DFT results

Within DFT (PBE), substitutional chlorine on the selenium site (Cl(Se)) in Mg4P2Se (P4/mmm, #123) (1 in 4) is found to have an electronic density of states near the Fermi level (within about 0.4 eV) of 0.348 states/eV per atom.